Simulation summary

Formula, Symmetry, Theory, Remark, Result
WInO4, "P2_1/c, No. 14", r2SCAN meta-GGA, -, smallest first-neighbour distance of oxygen 1.921 Å; longest O–neighbour distance in the first coordination sphere 2.160 Å
SrLaO4, Cm, r2SCAN meta-GGA, doubtful: two programs disagree under PBEsol, smallest first-neighbour distance of oxygen 1.368 Å
PbBiO2F, "P2_1/m, No. 11", r2SCAN meta-GGA, -, smallest first-neighbour distance of oxygen 2.267 Å; longest O–neighbour distance in the first coordination sphere 2.461 Å